Relaxed structures from a DFT study of an N vacancy near the interface of SiO2 on GaN(1-100)

They can include metastable forms and reference structures, such as a clean host or a free molecule. Learned potentials proposed many of the starting structures, and made any amorphous part.

A periodic cell (Ga80H4N79O70Si35, charge +3), relaxed in r2SCAN:
268
Lattice="12.7344 0 0 0 10.3688 0 -0.7418 0.9081 25.2844" pbc="T T T"
N 10.884 4.696 0.408
Ga 10.903 2.725 0.56
Ga 1.403 2.796 0.647
N 1.392 4.749 0.645
N 4.569 4.841 0.616
Ga 10.933 7.934 0.61
Ga 1.392 8.044 0.581
Ga 7.736 8.018 0.65
N 10.852 9.885 0.627
N 1.464 10.031 0.582
N 7.703 4.612 0.682
Ga 4.593 2.886 0.77
Ga 4.55 8.066 0.773
N 4.624 10.017 0.809
Ga 7.73 2.7 0.911
N 7.699 9.984 0.881
Ga 12.519 0.24 1.449
Ga 12.474 5.425 1.426
Ga 9.329 5.362 1.508
N 12.512 2.188 1.553
Ga 6.167 5.429 1.618
Ga 2.965 5.484 1.557
N 9.337 7.31 1.598
N 12.545 7.375 1.57
Ga 9.347 0.212 1.686
Ga 2.987 0.286 1.653
N 2.98 2.236 1.662
N 9.404 2.154 1.707
N 2.92 7.423 1.658
N 6.162 7.372 1.662
Ga 6.152 0.27 1.804
N 6.112 2.207 1.814
N 12.503 4.792 3.332
Ga 12.508 2.83 3.374
N 2.969 4.818 3.42
N 9.34 4.779 3.404
Ga 9.338 7.978 3.412
Ga 12.528 8.017 3.378
N 12.525 9.978 3.358
Ga 9.368 2.827 3.486
Ga 2.969 2.863 3.465
N 6.154 4.808 3.48
Ga 2.941 8.037 3.461
Ga 6.17 8.009 3.476
N 9.349 9.933 3.51
N 2.969 9.992 3.485
Ga 6.155 2.86 3.574
N 6.154 9.955 3.597
Ga 10.959 0.237 4.336
Ga 1.351 0.266 4.317
Ga 1.348 5.439 4.289
Ga 10.938 5.42 4.299
Ga 7.774 0.24 4.426
Ga 4.546 0.265 4.415
N 1.356 2.218 4.364
N 4.539 2.215 4.444
N 7.777 2.196 4.443
N 10.961 2.189 4.397
Ga 4.55 5.446 4.358
Ga 7.767 5.429 4.362
N 1.353 7.39 4.394
N 4.544 7.393 4.394
N 7.763 7.376 4.414
N 10.949 7.37 4.352
Ga 10.903 8.028 6.141
Ga 7.769 2.847 6.248
Ga 10.926 2.844 6.2
Ga 1.363 2.857 6.176
Ga 4.57 2.863 6.238
N 1.363 4.813 6.179
N 4.565 4.817 6.227
N 7.76 4.803 6.23
N 10.926 4.8 6.184
Ga 4.595 8.043 6.182
Ga 7.759 8.03 6.228
Ga 1.368 8.053 6.187
N 1.369 9.995 6.198
N 10.948 9.974 6.215
N 4.551 9.985 6.264
N 7.764 9.978 6.277
Ga -0.205 0.278 7.093
Ga 2.949 0.287 7.095
Ga 6.159 0.266 7.143
Ga 9.364 0.259 7.146
N 2.954 2.224 7.128
N 12.519 2.214 7.139
Ga 2.956 5.432 7.084
Ga 6.168 5.445 7.134
Ga 9.352 5.434 7.135
Ga 12.506 5.418 7.09
N -0.207 7.38 7.147
N 6.164 2.219 7.168
N 9.36 2.211 7.188
N 2.951 7.395 7.16
N 6.145 7.402 7.179
N 9.368 7.394 7.166
Ga 3.286 8.173 8.824
Ga 12.209 8.153 8.807
Ga 2.993 2.802 8.943
N 2.974 4.813 8.947
Ga -0.251 2.788 8.959
Ga 6.182 2.875 8.982
Ga 9.339 2.859 9.013
N -0.251 4.794 8.964
N 6.165 4.831 8.996
N 9.354 4.812 8.999
Ga 6.194 8.05 9.003
Ga 9.317 8.043 8.984
N -0.209 9.996 8.985
N 2.976 10.015 8.977
N 6.152 9.992 8.987
N 9.366 9.991 9.007
N 1.377 2.185 9.868
N 4.579 2.23 9.885
Ga 1.362 5.082 9.861
Ga 7.768 5.422 9.944
Ga 4.569 5.461 9.889
N 7.764 7.381 9.901
Ga 4.594 10.653 9.931
Ga 7.743 10.664 9.885
N 7.746 2.247 9.963
N 10.931 2.22 9.964
Ga 10.913 5.414 9.967
N 4.519 7.421 10.02
N 10.971 7.381 9.984
Ga 1.392 10.551 9.955
Ga 10.929 10.644 9.954
Ga 1.4 2.855 11.668
Ga 4.578 2.908 11.688
N 1.367 4.904 11.711
N 4.55 4.872 11.699
Ga 7.783 8.077 11.689
N 4.554 10.014 11.739
N 7.733 10.02 11.684
Ga 7.724 2.881 11.828
Ga 10.944 2.881 11.806
N 7.786 4.823 11.804
N 10.901 4.822 11.817
Ga 10.994 8.021 11.83
N 1.413 9.919 11.782
N 10.979 9.973 11.78
Ga 4.568 8.096 11.915
N 2.977 2.278 12.547
N -0.136 2.17 12.623
N 6.242 7.387 12.644
Ga 9.322 10.636 12.61
N 6.103 2.195 12.735
N 9.348 2.193 12.664
Ga 6.158 5.434 12.676
Ga 2.988 5.492 12.686
N 9.346 7.476 12.694
Ga -0.189 10.597 12.707
Ga 6.164 10.605 12.701
Ga 3.022 10.695 12.727
Ga -0.23 5.348 12.788
Ga 9.326 5.483 12.846
Ga 1.416 8.338 12.912
N -0.272 7.259 13.009
N 3.119 7.425 13.28
H 9.365 2.453 13.655
Si 2.914 2.923 14.205
O 2.821 4.504 14.156
O 5.978 4.471 14.192
O 0.179 9.395 14.194
O 6.068 9.585 14.206
O 9.156 9.86 14.208
H 2.885 10.232 14.176
Si 0.065 2.731 14.293
O -0.226 4.301 14.274
Si 6.384 8.021 14.308
Si 9.218 8.267 14.299
Si 5.789 2.896 14.358
O 9.359 5.162 14.62
Si 12.153 7.971 14.636
O 1.55 2.31 14.813
O 4.298 2.42 14.837
O 7.845 7.682 14.927
O 11.767 1.74 15.034
O 5.284 7.086 15.026
O 10.605 7.931 15.041
Si 3.711 7.46 15.056
O 6.729 2.209 15.427
O 0.141 7.221 15.835
O 3.717 8.923 15.761
O 2.926 6.405 15.966
O 10.205 3.319 16.239
Si 9.316 4.664 16.162
Si 11.269 2.174 16.53
O 7.855 4.173 16.63
Si 7.238 2.708 16.891
O 8.158 1.448 17.22
O 10.684 0.887 17.286
O -0.2 2.794 17.298
O 9.809 5.713 17.277
Si 3.921 9.187 17.379
Si 0.141 7.511 17.47
O 0.49 9.089 17.514
Si 2.846 6.39 17.613
O 2.821 10.326 17.704
O 1.288 6.522 18.029
O 3.64 7.731 18.05
O 5.33 9.627 18.041
O 6.189 2.913 18.079
Si 9.338 1.022 18.195
O 3.51 5.084 18.271
O 11.516 7.28 18.274
Si 1.434 9.986 18.474
Si 10.16 6.479 18.661
Si 0.375 2.516 18.792
O 0.7 0.949 18.941
O 1.668 3.413 18.939
O 9.009 10 18.86
O 8.947 7.46 19.076
O 9.542 2.253 19.226
Si 3.089 3.958 19.383
O 4.121 2.732 19.492
Si 5.714 2.505 19.568
O 1.804 9.043 19.705
Si 5.658 9.803 19.655
O 6.071 0.974 19.899
O 12.026 2.931 19.897
Si 8.561 8.822 19.853
O 10.441 5.558 19.974
O 6.949 8.903 20.081
Si 10.619 2.364 20.439
O 4.318 9.494 20.535
O 6.407 3.381 20.746
Si 2.903 8.734 20.836
O 10.846 0.854 20.935
O 3.01 4.606 20.853
O 3.237 7.169 20.855
O 8.134 5.328 21.155
O 5.403 5.751 21.193
O 9.446 8.988 21.218
Si 9.727 5.029 21.339
O 10.019 3.437 21.482
Si 6.657 4.77 21.528
Si 3.805 5.834 21.51
O 12.071 8.948 21.763
Si 10.712 9.852 21.781
O 2.078 9.098 22.166
O 10.326 5.702 22.721
Si 0.588 9.255 22.78
O 3.445 5.793 23.102
O 0.317 10.846 23.096
O 6.67 4.683 23.157
O 10.533 10.385 23.298
O 2.633 0.888 23.826
O 8.219 11.035 23.801
O 8.26 6.615 23.946
O 5.433 11.072 23.867
Si 9.866 6.45 24.083
O 5.615 6.832 24.121
Si 1.096 1.282 24.226
Si 6.884 5.861 24.227
O 0.537 8.4 24.152
Si 9.755 1.023 24.25
O 10.111 2.585 24.344
O 0.782 2.844 24.341
Si 4.022 6.629 24.34
O 10.452 7.902 24.352
H 7.04 8.733 24.429
Si 6.868 1.171 24.512
Si 4.036 1.305 24.47
O 4.086 2.901 24.522
O 3.456 8.106 24.507
O 6.972 2.743 24.639
H 0.684 6 24.963

A periodic cell (Ga80H4N79O70Si35, charge +3), relaxed in r2SCAN:
268
Lattice="12.7344 0 0 0 10.3688 0 -0.7418 0.9081 25.2844" pbc="T T T"
N 10.897 4.696 0.406
Ga 10.909 2.725 0.564
Ga 1.409 2.787 0.65
N 1.4 4.739 0.649
N 4.577 4.83 0.623
Ga 10.939 7.931 0.612
Ga 1.397 8.034 0.583
N 10.86 9.882 0.623
N 1.471 10.021 0.586
N 7.717 4.603 0.693
Ga 7.744 8.01 0.652
Ga 4.599 2.876 0.773
Ga 4.555 8.057 0.778
N 4.63 10.006 0.812
Ga 7.737 2.691 0.912
N 7.705 9.974 0.884
Ga 12.525 0.232 1.449
Ga 12.482 5.418 1.428
Ga 9.342 5.356 1.511
N 12.518 2.18 1.555
Ga 6.176 5.418 1.623
Ga 2.973 5.473 1.561
N 9.345 7.303 1.6
N 12.55 7.367 1.573
Ga 9.353 0.204 1.685
Ga 2.993 0.275 1.656
N 9.41 2.147 1.709
N 2.986 2.225 1.665
N 2.924 7.412 1.662
N 6.169 7.362 1.664
Ga 6.158 0.26 1.805
N 6.119 2.196 1.816
N 12.509 4.779 3.336
Ga 12.512 2.818 3.376
N 2.974 4.804 3.425
N 9.349 4.768 3.408
Ga 9.343 7.967 3.413
Ga 12.532 8.005 3.381
N 12.528 9.966 3.359
Ga 2.973 2.849 3.467
Ga 9.371 2.816 3.486
N 6.159 4.796 3.485
Ga 2.944 8.023 3.465
Ga 6.174 7.996 3.477
N 9.352 9.921 3.509
N 2.972 9.977 3.487
Ga 6.158 2.847 3.575
N 6.155 9.942 3.598
Ga 10.961 0.225 4.333
Ga 1.354 0.25 4.317
Ga 1.353 5.425 4.293
Ga 10.946 5.407 4.305
Ga 4.549 0.249 4.416
Ga 7.775 0.226 4.423
N 1.36 2.201 4.364
N 4.542 2.199 4.446
N 7.78 2.183 4.442
N 10.964 2.177 4.397
Ga 4.554 5.431 4.363
Ga 7.773 5.417 4.362
N 1.357 7.376 4.399
N 4.548 7.377 4.397
N 7.767 7.362 4.414
N 10.953 7.357 4.355
Ga 10.903 8.013 6.142
Ga 1.365 2.837 6.174
Ga 4.572 2.843 6.24
Ga 7.769 2.832 6.246
Ga 10.925 2.829 6.199
N 1.368 4.792 6.183
N 4.568 4.796 6.236
N 7.765 4.788 6.23
N 10.934 4.785 6.194
Ga 1.369 8.033 6.193
Ga 4.597 8.023 6.184
Ga 7.76 8.015 6.227
N 1.368 9.976 6.2
N 10.945 9.959 6.212
N 4.55 9.965 6.266
N 7.76 9.962 6.272
Ga 2.949 0.266 7.094
Ga 12.524 0.264 7.086
N 2.953 2.202 7.13
N 12.518 2.2 7.136
Ga 2.958 5.402 7.093
Ga 6.175 5.427 7.136
Ga 9.354 5.42 7.136
Ga 12.517 5.394 7.102
Ga 6.158 10.615 7.144
Ga 9.357 10.613 7.14
N 6.165 2.2 7.168
N 9.358 2.196 7.185
N -0.206 7.355 7.151
N 2.953 7.364 7.162
N 6.149 7.384 7.18
N 9.368 7.379 7.167
Ga 3.301 8.129 8.826
Ga 12.186 8.122 8.808
Ga -0.256 2.795 8.948
Ga 2.989 2.794 8.94
Ga 9.33 2.846 9.007
Ga 6.181 2.853 8.98
N -0.213 4.78 8.997
N 2.965 4.782 8.971
N 6.178 4.808 8.997
N 9.36 4.798 8.998
Ga 6.199 8.03 9.005
Ga 9.309 8.031 8.985
N -0.236 9.965 8.967
N 2.978 9.97 8.973
N 6.144 9.973 8.989
N 9.35 9.98 8.995
N 1.364 2.101 9.809
N 4.571 2.204 9.876
N 10.928 2.217 9.948
Ga 1.383 5.247 9.886
Ga 4.581 5.432 9.882
N 7.764 7.365 9.91
Ga 1.372 10.422 9.922
Ga 4.585 10.629 9.934
Ga 7.735 10.647 9.888
Ga 10.908 10.64 9.938
N 7.74 2.231 9.967
Ga 7.779 5.406 9.953
Ga 10.921 5.406 9.958
N 4.54 7.391 10.021
N 10.951 7.369 9.991
Ga 1.361 2.371 11.631
N 1.407 5.913 11.612
Ga 4.568 2.871 11.678
N 4.57 4.829 11.689
Ga 7.779 8.06 11.701
N 4.548 9.99 11.742
N 7.717 10.007 11.686
N 10.928 9.972 11.739
Ga 7.712 2.864 11.835
Ga 10.929 2.882 11.784
N 7.809 4.803 11.815
N 10.941 4.83 11.802
Ga 10.936 8.04 11.836
N 1.38 9.795 11.778
Ga 4.6 8.077 11.914
N 2.961 2.197 12.514
Ga 1.418 7.911 12.461
N -0.195 2.096 12.614
Ga 3.064 5.579 12.64
Ga 9.307 10.626 12.617
N 6.08 2.182 12.747
N 9.341 2.186 12.656
Ga 6.178 5.41 12.676
N 6.249 7.358 12.653
N 9.323 7.45 12.715
Ga 6.156 10.591 12.71
Ga -0.235 5.511 12.761
Ga -0.247 10.472 12.755
Ga 3.003 10.54 12.774
Ga 9.354 5.465 12.866
N -0.364 7.413 13.087
N 3.185 7.467 13.269
H 9.378 2.459 13.643
O 2.647 4.487 13.971
Si 2.83 2.92 14.136
O -0.139 4.354 14.133
Si 0.016 2.773 14.246
O 5.983 4.465 14.2
O 6.063 9.56 14.203
O 9.129 9.83 14.205
Si 6.369 7.995 14.319
Si 9.194 8.239 14.332
H 2.846 10.283 14.257
Si 5.742 2.897 14.366
O -0.223 9.671 14.379
O 9.542 5.038 14.611
Si 12.074 8.149 14.693
O 1.483 2.29 14.756
O 4.217 2.503 14.804
O 7.821 7.636 14.941
O 11.599 1.981 15.028
O 5.258 7.088 15.043
Si 3.692 7.511 15.04
O 10.536 7.862 15.11
O 6.595 2.151 15.466
O 0.141 7.397 15.848
O 3.722 8.963 15.767
O 2.883 6.439 15.919
Si 9.388 4.703 16.197
O 7.925 4.092 16.453
Si 11.373 2.278 16.618
O 10.433 3.56 16.651
Si 7.288 2.673 16.84
O 8.276 1.442 17.073
O 0.079 2.643 17.23
O 9.603 5.887 17.26
O 10.778 0.996 17.384
Si 3.904 9.206 17.389
Si 0.099 7.599 17.486
Si 2.801 6.425 17.571
O 0.397 9.182 17.634
O 2.787 10.328 17.719
O 1.254 6.593 18.006
O 3.636 7.734 18.025
O 6.368 2.927 18.115
O 5.302 9.66 18.067
Si 9.354 1.028 18.172
O 3.45 5.105 18.215
O 11.467 7.294 18.252
Si 1.431 10.009 18.554
Si 10.103 6.525 18.662
Si 0.434 2.51 18.812
O 9.007 9.974 18.765
O 0.804 0.982 19.142
O 1.64 3.485 19.103
O 8.913 7.476 19.174
O 9.388 2.189 19.301
O 4.158 2.765 19.331
Si 3.12 3.989 19.361
Si 5.742 2.54 19.55
O 11.902 2.961 19.681
O 1.828 9.003 19.722
Si 5.641 9.841 19.676
O 6.05 1.011 19.92
O 10.43 5.559 19.937
Si 8.55 8.882 19.856
O 6.945 8.967 20.101
Si 10.583 2.37 20.39
O 4.317 9.515 20.572
O 6.349 3.427 20.762
O 3.177 4.593 20.847
O 10.934 0.893 20.914
O 3.263 7.169 20.872
Si 2.917 8.729 20.864
O 8.161 5.312 21.169
O 5.483 5.851 21.23
O 9.44 9.099 21.205
Si 9.757 5.037 21.324
O 10.071 3.451 21.469
Si 6.678 4.796 21.545
Si 3.881 5.857 21.522
O 12.072 8.956 21.762
Si 10.74 9.902 21.765
O 2.081 9.085 22.188
O 10.349 5.721 22.707
Si 0.586 9.246 22.786
O 3.486 5.785 23.105
O 0.327 10.838 23.103
O 6.678 4.681 23.173
O 10.552 10.424 23.283
O 2.641 0.879 23.829
O 8.226 11.028 23.805
O 8.273 6.607 23.949
O 5.439 11.058 23.871
Si 9.88 6.454 24.076
Si 9.759 1.031 24.249
Si 1.105 1.273 24.229
Si 6.897 5.86 24.24
O 5.631 6.838 24.152
O 0.529 8.388 24.157
O 10.103 2.595 24.347
O 0.79 2.835 24.345
O 10.454 7.91 24.348
Si 4.038 6.622 24.352
H 7.061 8.729 24.432
Si 6.873 1.161 24.514
Si 4.043 1.296 24.472
O 4.093 2.89 24.526
O 3.457 8.094 24.515
O 6.973 2.732 24.642
H 0.692 5.991 24.967

A periodic cell (Ga80H4N79O70Si35, charge +3), relaxed in r2SCAN:
268
Lattice="12.7344 0 0 0 10.3688 0 -0.7418 0.9081 25.2844" pbc="T T T"
N 10.887 4.7 0.409
Ga 10.903 2.73 0.562
Ga 1.404 2.798 0.648
N 1.394 4.751 0.646
N 4.571 4.843 0.619
Ga 10.934 7.938 0.612
Ga 1.393 8.046 0.581
N 10.853 9.888 0.626
N 1.465 10.032 0.583
N 7.707 4.614 0.685
Ga 7.737 8.02 0.652
Ga 4.594 2.888 0.772
Ga 4.551 8.068 0.775
N 4.625 10.018 0.811
Ga 7.731 2.702 0.912
N 7.7 9.985 0.883
Ga 12.519 0.242 1.45
Ga 12.476 5.428 1.427
Ga 9.331 5.365 1.51
N 12.513 2.191 1.554
Ga 6.17 5.43 1.62
Ga 2.966 5.486 1.558
N 9.339 7.313 1.6
N 12.546 7.377 1.571
Ga 9.348 0.214 1.687
Ga 2.987 0.288 1.654
N 2.981 2.238 1.663
N 9.404 2.156 1.708
N 2.92 7.425 1.659
N 6.163 7.373 1.663
Ga 6.153 0.272 1.805
N 6.113 2.208 1.816
N 12.503 4.793 3.333
Ga 12.508 2.831 3.375
N 2.969 4.819 3.421
N 9.34 4.78 3.405
Ga 9.338 7.98 3.414
Ga 12.528 8.018 3.38
N 12.525 9.98 3.359
Ga 9.367 2.829 3.487
Ga 2.968 2.864 3.466
N 6.155 4.81 3.482
Ga 2.94 8.039 3.462
Ga 6.17 8.011 3.477
N 9.349 9.934 3.511
N 2.968 9.993 3.486
Ga 6.155 2.861 3.575
N 6.153 9.956 3.599
Ga 10.958 0.239 4.337
Ga 1.35 0.268 4.317
Ga 1.348 5.44 4.29
Ga 10.938 5.421 4.3
Ga 7.773 0.241 4.427
Ga 4.545 0.266 4.416
N 1.356 2.219 4.365
N 4.538 2.216 4.445
N 7.776 2.198 4.444
N 10.961 2.191 4.397
Ga 4.55 5.447 4.359
Ga 7.767 5.431 4.364
N 1.353 7.392 4.395
N 4.543 7.394 4.395
N 7.763 7.377 4.415
N 10.948 7.372 4.354
Ga 10.901 8.029 6.143
Ga 7.767 2.848 6.249
Ga 10.923 2.845 6.201
Ga 1.361 2.858 6.176
Ga 4.569 2.864 6.239
N 1.361 4.814 6.18
N 4.564 4.817 6.229
N 7.758 4.804 6.232
N 10.924 4.801 6.185
Ga 4.593 8.043 6.183
Ga 7.757 8.031 6.229
Ga 1.366 8.054 6.188
N 1.367 9.995 6.199
N 10.946 9.975 6.216
N 4.55 9.985 6.265
N 7.762 9.978 6.277
Ga -0.208 0.279 7.093
Ga 2.947 0.288 7.095
Ga 6.157 0.266 7.144
Ga 9.361 0.26 7.147
N 2.952 2.224 7.129
N 12.516 2.214 7.139
Ga 2.955 5.433 7.085
Ga 6.167 5.445 7.136
Ga 9.349 5.434 7.137
Ga 12.504 5.419 7.091
N -0.208 7.38 7.148
N 6.161 2.22 7.169
N 9.358 2.211 7.188
N 2.95 7.395 7.16
N 6.143 7.402 7.181
N 9.366 7.394 7.168
Ga 3.283 8.173 8.825
Ga 12.206 8.154 8.808
Ga 2.99 2.802 8.943
N 2.971 4.813 8.948
Ga -0.255 2.788 8.958
Ga 6.178 2.874 8.983
Ga 9.334 2.858 9.013
N -0.254 4.794 8.963
N 6.162 4.83 8.999
N 9.35 4.812 9
Ga 6.191 8.049 9.005
Ga 9.314 8.043 8.985
N -0.213 9.997 8.985
N 2.973 10.015 8.978
N 6.148 9.992 8.988
N 9.361 9.991 9.008
N 1.372 2.185 9.867
N 4.575 2.229 9.885
Ga 1.359 5.082 9.86
Ga 7.765 5.42 9.948
Ga 4.565 5.46 9.891
N 7.761 7.38 9.903
Ga 4.59 10.652 9.932
Ga 7.739 10.663 9.886
N 7.742 2.246 9.964
N 10.926 2.219 9.962
Ga 10.91 5.414 9.965
N 4.516 7.42 10.021
N 10.968 7.381 9.984
Ga 1.388 10.551 9.954
Ga 10.924 10.643 9.953
Ga 1.391 2.856 11.666
Ga 4.571 2.907 11.688
N 1.363 4.905 11.71
N 4.544 4.87 11.701
Ga 7.778 8.074 11.691
N 4.55 10.012 11.739
N 7.728 10.017 11.684
Ga 7.716 2.879 11.829
Ga 10.936 2.881 11.802
N 7.783 4.821 11.809
N 10.899 4.822 11.813
Ga 10.989 8.02 11.831
N 1.407 9.918 11.78
N 10.972 9.971 11.779
Ga 4.563 8.094 11.916
N 2.968 2.276 12.543
N -0.147 2.17 12.619
N 6.237 7.383 12.645
Ga 9.317 10.634 12.61
N 6.095 2.193 12.735
N 9.341 2.19 12.661
Ga 6.152 5.43 12.679
Ga 2.982 5.49 12.69
N 9.342 7.472 12.695
Ga -0.195 10.597 12.702
Ga 6.159 10.602 12.703
Ga 3.016 10.694 12.725
Ga -0.234 5.351 12.786
Ga 9.327 5.478 12.848
Ga 1.411 8.339 12.911
N -0.276 7.262 13.012
N 3.114 7.426 13.281
H 9.362 2.453 13.651
Si 2.899 2.918 14.202
O 2.808 4.5 14.157
O 5.97 4.465 14.195
O 0.169 9.402 14.191
O 6.067 9.58 14.207
O 9.147 9.857 14.208
H 2.879 10.226 14.172
Si 0.049 2.732 14.288
O -0.223 4.304 14.271
Si 6.38 8.016 14.308
Si 9.213 8.264 14.299
Si 5.775 2.891 14.359
O 9.412 5.126 14.616
Si 12.147 7.977 14.637
O 1.533 2.297 14.8
O 4.282 2.416 14.835
O 7.842 7.67 14.924
O 11.727 1.763 15.029
O 5.278 7.084 15.027
O 10.599 7.931 15.042
Si 3.706 7.464 15.057
O 6.704 2.191 15.428
O 0.138 7.24 15.841
O 3.716 8.928 15.763
O 2.915 6.411 15.964
Si 9.345 4.673 16.171
O 10.287 3.378 16.357
Si 11.313 2.183 16.556
O 7.879 4.151 16.584
Si 7.262 2.693 16.871
O 8.209 1.442 17.159
O 10.725 0.914 17.342
O -0.087 2.728 17.262
O 9.765 5.766 17.272
Si 3.921 9.188 17.383
Si 0.133 7.529 17.476
O 0.474 9.109 17.528
Si 2.838 6.395 17.611
O 2.817 10.322 17.712
O 1.283 6.539 18.03
O 3.647 7.727 18.047
O 5.327 9.635 18.047
O 6.251 2.902 18.088
Si 9.34 1.021 18.195
O 3.495 5.084 18.264
O 11.508 7.292 18.276
Si 1.436 9.983 18.494
Si 10.15 6.495 18.666
Si 0.398 2.501 18.796
O 8.996 9.991 18.834
O 0.732 0.944 19.011
O 1.663 3.423 19.003
O 8.938 7.463 19.104
O 9.472 2.234 19.258
O 4.14 2.735 19.447
Si 3.104 3.959 19.386
Si 5.731 2.508 19.565
O 1.807 9.011 19.701
Si 5.653 9.808 19.661
O 11.975 2.938 19.813
O 6.072 0.977 19.91
Si 8.554 8.835 19.857
O 10.444 5.561 19.968
O 6.944 8.91 20.09
Si 10.599 2.365 20.423
O 4.312 9.497 20.538
O 6.397 3.392 20.752
Si 2.904 8.726 20.84
O 10.868 0.864 20.925
O 3.065 4.594 20.861
O 3.245 7.164 20.864
O 8.146 5.324 21.159
O 5.43 5.779 21.204
O 9.442 9.018 21.216
Si 9.74 5.033 21.338
O 10.039 3.443 21.482
Si 6.668 4.777 21.533
Si 3.831 5.837 21.518
O 12.069 8.952 21.764
Si 10.718 9.867 21.777
O 2.076 9.099 22.166
O 10.335 5.711 22.72
Si 0.586 9.256 22.781
O 3.46 5.791 23.107
O 0.319 10.848 23.098
O 6.676 4.685 23.162
O 10.536 10.401 23.292
O 2.634 0.889 23.827
O 8.219 11.037 23.803
O 8.264 6.617 23.946
O 5.433 11.072 23.869
Si 9.87 6.456 24.083
O 5.621 6.837 24.129
Si 1.097 1.283 24.227
Si 6.888 5.865 24.231
O 0.537 8.401 24.153
Si 9.754 1.029 24.25
O 10.107 2.593 24.346
O 0.784 2.845 24.342
Si 4.028 6.631 24.346
O 10.453 7.909 24.352
H 7.046 8.735 24.432
Si 6.868 1.172 24.514
Si 4.036 1.307 24.471
O 4.086 2.902 24.524
O 3.457 8.107 24.509
O 6.97 2.744 24.641
H 0.685 6.002 24.964
